Computed values

According to B3LYP, hexagonal Hg3AsS4Cl (P6_3mc) (remark: it relaxed far from the starting structure) has a volume per atom of 30.0 A^3/atom.